Relaxed structures from a DFT study of N(CH3)2 adsorbed on Co/Si-terminated CoSi2(110)

They can include metastable forms and reference structures, such as a clean host or a free molecule. Learned potentials proposed many of the starting structures, and made any amorphous part.

A slab (C2Co30H6NSi60), relaxed in rev-vdW-DF2 with the first 54 atoms held:
99
Lattice="11.3475 0 0 -3.7825 10.6985 0 0 0 25" pbc="T T F"
Co 0 0 6
Si 6.935 0.446 6
Si 9.456 1.337 6
Co 5.043 1.783 6
Si 0.63 2.229 6
Si 3.152 3.12 6
Co -1.261 3.566 6
Si 5.674 4.012 6
Si 8.195 4.904 6
Co 3.783 5.349 6
Si -0.63 5.795 6
Si 1.891 6.687 6
Co -2.522 7.132 6
Si 4.413 7.578 6
Si 6.935 8.47 6
Co 2.522 8.915 6
Si -1.891 9.361 6
Si 0.63 10.253 6
Si 1.261 0.446 7.891
Co 8.195 0.892 7.891
Si 3.783 1.337 7.891
Si 6.304 2.229 7.891
Co 1.891 2.675 7.891
Si 8.826 3.12 7.891
Si 0 4.012 7.891
Co 6.935 4.458 7.891
Si 2.522 4.904 7.891
Si 5.043 5.795 7.891
Co 0.63 6.241 7.891
Si 7.565 6.687 7.891
Si -1.261 7.578 7.891
Co 5.674 8.024 7.891
Si 1.261 8.47 7.891
Si 3.782 9.361 7.891
Co -0.63 9.807 7.891
Si 6.304 10.253 7.891
Co 0 0 9.783
Si 6.935 0.446 9.783
Si 9.456 1.337 9.783
Co 5.043 1.783 9.783
Si 0.63 2.229 9.783
Si 3.152 3.12 9.783
Co -1.261 3.566 9.783
Si 5.674 4.012 9.783
Si 8.195 4.904 9.783
Co 3.783 5.349 9.783
Si -0.63 5.795 9.783
Si 1.891 6.687 9.783
Co -2.522 7.132 9.783
Si 4.413 7.578 9.783
Si 6.935 8.47 9.783
Co 2.522 8.915 9.783
Si -1.891 9.361 9.783
Si 0.63 10.253 9.783
Co 1.898 2.672 11.61
Co 0.624 6.243 11.61
Co -0.63 9.807 11.606
Si 1.263 0.447 11.691
Co 8.196 0.891 11.682
Si 3.773 1.335 11.674
Si 6.295 2.237 11.703
Si 8.831 3.128 11.706
Si 0.012 4.019 11.675
Co 6.934 4.458 11.706
Si 2.51 4.896 11.675
Si 5.038 5.787 11.706
Si 7.574 6.679 11.703
Si -1.251 7.581 11.674
Co 5.673 8.025 11.682
Si 1.259 8.469 11.691
Si 3.769 9.356 11.69
Si 6.318 10.258 11.69
Si 6.832 0.408 13.464
Si 9.56 1.368 13.465
Co 4.985 1.758 13.527
Co -1.196 3.581 13.53
Co 3.718 5.335 13.53
Co -2.463 7.157 13.527
Si 4.309 7.547 13.465
Si 7.037 8.507 13.464
Co 0.039 0.015 13.566
Si 0.71 2.257 13.565
Si 3.094 3.099 13.597
Si 5.622 3.996 13.564
Si 8.247 4.919 13.564
Si -0.573 5.816 13.597
Si 1.812 6.659 13.565
Co 2.483 8.9 13.566
Si -1.822 9.385 13.564
Si 0.561 10.229 13.564
N 6.935 4.458 14.952
H 7.636 2.465 15.227
H 6.23 6.449 15.227
C 7.333 3.328 15.828
C 6.537 5.588 15.828
H 6.48 3.038 16.463
H 8.18 3.636 16.462
H 5.693 5.278 16.465
H 7.392 5.88 16.459

A slab (C2Co30H6NSi60), relaxed in rev-vdW-DF2 with the first 54 atoms held:
99
Lattice="11.3475 0 0 -3.7825 10.6985 0 0 0 25" pbc="T T F"
Co 0 0 6
Si 6.935 0.446 6
Si 9.456 1.337 6
Co 5.043 1.783 6
Si 0.63 2.229 6
Si 3.152 3.12 6
Co -1.261 3.566 6
Si 5.674 4.012 6
Si 8.195 4.904 6
Co 3.783 5.349 6
Si -0.63 5.795 6
Si 1.891 6.687 6
Co -2.522 7.132 6
Si 4.413 7.578 6
Si 6.935 8.47 6
Co 2.522 8.915 6
Si -1.891 9.361 6
Si 0.63 10.253 6
Si 1.261 0.446 7.891
Co 8.195 0.892 7.891
Si 3.783 1.337 7.891
Si 6.304 2.229 7.891
Co 1.891 2.675 7.891
Si 8.826 3.12 7.891
Si 0 4.012 7.891
Co 6.935 4.458 7.891
Si 2.522 4.904 7.891
Si 5.043 5.795 7.891
Co 0.63 6.241 7.891
Si 7.565 6.687 7.891
Si -1.261 7.578 7.891
Co 5.674 8.024 7.891
Si 1.261 8.47 7.891
Si 3.782 9.361 7.891
Co -0.63 9.807 7.891
Si 6.304 10.253 7.891
Co 0 0 9.783
Si 6.935 0.446 9.783
Si 9.456 1.337 9.783
Co 5.043 1.783 9.783
Si 0.63 2.229 9.783
Si 3.152 3.12 9.783
Co -1.261 3.566 9.783
Si 5.674 4.012 9.783
Si 8.195 4.904 9.783
Co 3.783 5.349 9.783
Si -0.63 5.795 9.783
Si 1.891 6.687 9.783
Co -2.522 7.132 9.783
Si 4.413 7.578 9.783
Si 6.935 8.47 9.783
Co 2.522 8.915 9.783
Si -1.891 9.361 9.783
Si 0.63 10.253 9.783
Co 8.169 0.905 11.603
Co 6.926 4.452 11.609
Co 5.691 8.014 11.596
Si 1.243 0.431 11.687
Si 3.818 1.34 11.73
Si 6.265 2.234 11.735
Co 1.894 2.661 11.713
Si 8.815 3.12 11.686
Si -0.026 4.013 11.692
Si 2.528 4.925 11.678
Si 5.041 5.793 11.693
Co 0.625 6.228 11.653
Si 7.57 6.672 11.69
Si -1.27 7.566 11.693
Si 1.283 8.435 11.665
Si 3.806 9.36 11.661
Si 6.27 10.253 11.657
Co -0.593 9.829 11.803
Si 0.458 2.187 13.426
Si 3.236 3.22 13.43
Si -2.054 9.28 13.441
Si 6.989 0.45 13.518
Si -0.648 5.786 13.512
Si 1.924 6.707 13.521
Si 4.484 7.596 13.54
Co 2.579 8.902 13.504
Co 7.473 10.666 13.519
Si 9.351 1.324 13.585
Co 10.032 3.575 13.563
Si 5.736 4.034 13.559
Si 8.105 4.858 13.557
Co 3.798 5.374 13.564
Co 8.797 7.078 13.57
Si 6.858 8.412 13.576
Si 0.75 10.198 13.618
Co 5.025 1.842 13.694
H 2.253 0.97 14.903
N 4.316 0.512 15.137
C 2.986 0.806 15.7
H 2.43 10.62 15.932
C 5.227 0.252 16.277
H 3.039 1.711 16.328
H -1.148 10.661 16.321
H 5.346 1.178 16.862
H 1.015 10.166 16.924
